P1 Re2 (Pnma, #62)
functional: r2SCAN
calculated energy gap: 0.0 eV

Cs3 Ni1 O6 (C2/c, #15)
functional: HSE06
electronic band gap at the HSE06 level: 2.49 eV

Bi2 F3 Mn1 O3 (Cc, #9)
functional: r2SCAN+rVV10
magnetic moment: 0.0 Bohr magnetons per atom

Ba2 Hf1 S4 (I4/mmm, #139)
functional: r2SCANh
average volume per atom: 28 A^3/atom